Calculated properties

Mn₄AlGe in No. 26 / DFT (PBEsol) / N(E) within ~0.4 eV of EF 0.922 states/eV per atom / spin polarization ratio near the Fermi energy 15.88 % / maximum local spin moment 1.969 Bohr magnetons
Hf₂CoCu₃Al₂ in No. 156, Alᵢ⁰ defect, calculated in a cell of 32 atoms / HSE06 hybrid DFT / N(E) within ~0.4 eV of EF 0.289 states/eV per atom
YbRhIn₅ in No. 123, Cᵢ⁰ defect, calculated in a cell of 28 atoms / r2SCAN+SOC (remark: doubtful: the average over energy may be far from the value at the Fermi level itself, and can even change the other way) / N(E) within ~0.4 eV of EF 1.220 states/eV per atom
BaPd3Ga4 in P4/mmm / BLYP / N(E) within ~0.4 eV of EF 0.495 states/eV per atom
ScZrS in P4/nmm / DFT (PBEsol) / N(E) within ~0.4 eV of EF 0.798 states/eV per atom
NaSi5Ge in Cmc21 / r2SCAN meta-GGA / N(E) within ~0.4 eV of EF 0.236 states/eV per atom / highest phonon frequency at q = 0 for the cell used in the calculation 455.1 1/cm / NaSi₆–NaGe₆ mixing energy (Cmcm endmembers as reference) 7.617 meV per atom
CaSc2In9 in P4/mmm / HSE06 hybrid DFT / N(E) within ~0.4 eV of EF 0.402 states/eV per atom
SrVNiAs₂ in No. 119 / DFT (PBEsol) / N(E) within ~0.4 eV of EF 0.571 states/eV per atom / spin polarization ratio near the Fermi energy 38.22 % / maximum local spin moment 1.041 Bohr magnetons
Y3Ag2Si4 in C2/m / optPBE-vdW / N(E) within ~0.4 eV of EF 0.380 states/eV per atom
Mn₃Pt₅ in No. 10, V_Mn⁰ defect (next to 2 Mn and 10 Pt), calculated in a cell of 32 atoms / r2SCAN meta-GGA / N(E) within ~0.4 eV of EF 0.568 states/eV per atom / spin polarization ratio near the Fermi energy 1.21 % / total magnetization of the cell 4.528 Bohr magnetons / maximum local spin moment 4.159 Bohr magnetons
V3Ni5 in Pbam, Nb substituting for V (next to 8 Ni and 4 V), 1 in 12 / r2SCAN+rVV10 / N(E) within ~0.4 eV of EF 0.965 states/eV per atom
CsCo₂Se₂ in No. 139, Zn_Co defect, dopant: Zn, 25% / DFT (PBEsol) / N(E) within ~0.4 eV of EF 0.762 states/eV per atom / spin polarization ratio near the Fermi energy -39.58 % / total magnetization of the cell 6.001 Bohr magnetons / maximum local spin moment 1.711 Bohr magnetons
NbMo3S4Se4 in P-6m2 / optB88-vdW / N(E) within ~0.4 eV of EF 0.231 states/eV per atom
Ca2IrRhGa in C2 / DFT (PBEsol) / N(E) within ~0.4 eV of EF 0.475 states/eV per atom / Hill-averaged shear modulus GH 39.74 GPa / Young's modulus (Voigt–Reuss–Hill average) 104.5 GPa / Hill-averaged Poisson ratio 0.315 / longitudinal wave velocity of the polycrystalline aggregate 4.449 km/s / aggregate shear-wave velocity VS 2.314 km/s
ordered BaZnGe₀.₅Si₀.₅ in No. 187 / BLYP / N(E) within ~0.4 eV of EF 0.327 states/eV per atom
Sr₂Pt₃AuSi₄ in No. 115, Pt_Au⁰ defect, calculated in a cell of 40 atoms / r2SCAN meta-GGA / N(E) within ~0.4 eV of EF 0.404 states/eV per atom